First-principles data

| Compound | System | Functional | Remark | Result |
|---|---|---|---|---|
| a-Si3N4 surface model with 4.3 NH2 sites and 4.3 NH sites per nm² | etch step (*N)3Si(NH2) + HF(g) → (*N)2SiF(NH2) + *NH (HF breaking the Si-N back bond, with a neighbouring group of the surface as the proton's relay), reacting Si initially has N nearest neighbors at 1.73, 1.73, 1.79 and 1.79 Å and loses its bond to the one at 1.79 Å, 1.16 nm² cell | rev-vdW-DF2//r2SCAN+rVV10 | not checked against measurements; one patch of a glass that a learned potential made; one site of one small amorphous model; the surface is metastable, as it has a lower form | adsorption energy E_ads before reaction (negative = exothermic) -0.97 eV; energy of reaction from isolated reactants to product at the most favorable site sampled -1.98 eV |
| Si0.5Ge0.5(100)-(2×1) with one H per dimer atom | etch step (*Ge)(*Si)SiF2 + HF(g) → (*Si)SiF3 + *GeH (HF breaking the Si-Ge back bond; once the site has reacted with 1 HF), one Si at the site starts with bonds of 1.60 and 1.60 Å to F, 2.35 Å to another Si and 2.38 Å to Ge, simulation cell of 1.22 nm² | r2SCAN+rVV10 | not checked against measurements; one random arrangement of the alloy | E_ads before reaction (negative = bound) -0.20 eV; energy of the product relative to the separated reactants -1.12 eV |
| H-covered Si(001)-2×1, strained by −1.5% in its plane | reaction Ge2H6(g) + H* → GeH3* + GeH4(g) (exchange with a surface group; the molecule's Ge atom gives one of its own H atoms to the leaving group, and takes the surface's) at a surface Si atom, 2.29 nm² cell | RPBE//r2SCAN+rVV10 | not checked against measurements | E_ads before reaction (negative = bound) 0.40 eV; E(separated products) − E(separated reactants) 0.05 eV; ΔE_rxn from the separated reactants to the adsorbed products, prior to desorption 0.17 eV; desorption energy E_des (gaseous product) -0.12 eV |
| a-SiO2 with 4.1 Si-CH3 groups/nm² | etch step (*O)3Si(CH3) + HCl(g) → (*O)2SiCl(CH3) + *OH (HCl breaking the Si-O back bond), surface Si with pre-reaction bonds to O of 1.62, 1.64 and 1.67 Å and to C of 1.85 Å, of which the 1.62 Å one breaks, lateral cell area 1.45 nm² | HSE06-D3(BJ)//r2SCAN+rVV10 with a ωB97M-V cluster correction | not checked against measurements; one patch of a glass that a learned potential made; one site of one small amorphous model | adsorption energy E_ads before reaction (negative = exothermic) -0.30 eV |
| clean Ge(001)-2x1 with its in-plane lattice constant changed by −3.0% | reaction SiH3CH3(g) → SiH2CH3* + H* (dissociative adsorption) at the two atoms of one dimer (bare Ge and bare Ge), surface supercell of 2.41 nm² | rev-vdW-DF2//r2SCAN+rVV10 | not checked against measurements | E_ads before reaction (negative = bound) -0.39 eV; E(product) − E(separated reactants) -1.21 eV |
| unmodified (-111) face of monoclinic-phase HfO2 | etch step *HfF2 + *O + HF(g) → *HfF2-F + *O-H (HF splitting its H-F bond; once the site has reacted with 2 HF), cell area 1.31 nm² | r2SCAN+rVV10 | not checked against measurements | E_ads before reaction (negative = bound) -1.23 eV |
| clean TiN(100) | reaction Hf(NEtMe)4 → Hf(NEtMe)3* + NEtMe* (dissociative adsorption), surface supercell of 1.16 nm² | r2SCAN+rVV10 | not checked against measurements; its electronic state is in doubt | E_ads before reaction (negative = bound) -2.83 eV |
| bare rutile TiO2(110) | reaction MoO2Cl2 → MoO2Cl* + Cl* (dissociative adsorption), 1.15 nm² cell | ωB97M-V//r2SCAN+rVV10 | not checked against measurements; sensitive to the slab's thickness | E_ads before reaction (negative = bound) -1.38 eV; E(product) − E(separated reactants) -2.00 eV; reaction energy for the lowest-energy site found, from separated reactants to product -2.49 eV |
| fluorine-passivated α-Al2O3(0001) with 15.3 fluorine atoms per nm² | ligand transfer F* + AlCl(CH3)2 → Cl* + AlF(CH3)2, which hands Cl to a top Al atom (originally bonded to 3 O and 3 F; already with 1 Cl in place of as many F), cell area 1.37 nm² | ωB97M-V//r2SCAN+rVV10 | not checked against measurements | E_ads before reaction (negative = bound) -0.44 eV; reaction energy from the separated reactants to the separated products, in the surface's lowest form found 1.03 eV |
| hydroxylated rutile SnO2(110), with 4.7 terminal OH and 4.7 bridging OH per nm² | reaction O-H* + Sn(NMe2)4 → O-Sn(NMe2)3* + HNMe2 (first ligand exchange), 1.29 nm² cell | RPBE//r2SCAN+rVV10 | not checked against measurements; sensitive to the slab's thickness | E_ads before reaction (negative = bound) 0.76 eV |
| (110) CuCl | ligand transfer Cl* + Hacac → acac* + HCl, which hands acac to a top Cu atom (originally bonded to 3 Cl), cell area 1.60 nm² | HSE06-D3(BJ)//r2SCAN+rVV10 | not checked against measurements; the whole slab distorted, so it may not be the real surface | E_ads before reaction (negative = bound) -0.95 eV; ΔE_rxn (separated reactants → adsorbed products, before desorption) 1.25 eV; reaction energy from the separated reactants to the separated products, in the surface's lowest form found 0.88 eV |
| bilayer-stepped 4H-SiC(000-1):H surface | reaction SiH2Cl2(g) + H* → SiH2Cl* + HCl(g) (exchange with a surface group; the two bonds swap partners) at a surface Si atom at a step's edge, surface supercell of 2.62 nm² | r2SCAN+rVV10 | not checked against measurements | E_ads before reaction (negative = bound) -0.35 eV; E(separated products) − E(separated reactants) 0.92 eV; ΔE_rxn from the separated reactants to the adsorbed products, prior to desorption 0.70 eV; desorption energy E_des (gaseous product) 0.22 eV |
| amorphous InGaZnO4 with 6.9 OH/nm² | reaction O-SiH3* + H2O → O-SiH2(OH)* + H2 (co-reactant's ligand exchange; following O-H* + SiH3(NiPr2) → O-SiH3* + HNiPr2; the grafted Si is bonded to one O of the surface), surface supercell of 1.16 nm² | rev-vdW-DF2//r2SCAN+rVV10 | not checked against measurements; one patch of a glass that a learned potential made | E_ads before reaction (negative = bound) -0.91 eV; E(separated products) − E(separated reactants) -1.07 eV; reaction energy for the lowest-energy site found, between separated reactants and separated products -1.27 eV; ΔE_rxn from the separated reactants to the adsorbed products, prior to desorption -1.12 eV; desorption energy E_des (gaseous product) 0.05 eV |
| otherwise H-covered Si(001)-2×1 | reaction SiHCl3(g) → SiHCl2* + Cl* (dissociative adsorption; SiHCl2 goes to the Sn atom and Cl to the Si atom) at the two atoms of one dimer (bare Si and bare Sn), 2.36 nm² cell | HSE06-D3(BJ)//r2SCAN+rVV10 with a ωB97M-V cluster correction | not checked against measurements | E_ads before reaction (negative = bound) -0.54 eV; E(product) − E(separated reactants) -2.03 eV |
| clean 2×1-reconstructed Si(001) surface with one P atom at the nearest like surface site to which the reaction site is not bonded | reaction AsH3(g) → AsH2* + H* (dissociative adsorption) at the two atoms of one dimer (bare Si and bare Si), surface supercell of 2.36 nm² | HSE06-D3(BJ)//r2SCAN+rVV10 | not checked against measurements; the adsorbed state is at another site | E_ads before reaction (negative = bound) -1.21 eV |